Calculated properties

formula, symmetry, theory, ΔE_f [eV per atom]
lanthanum scandium copper oxide LaScCu2O4, "P-3m1, no. 164", r2SCAN, -2.4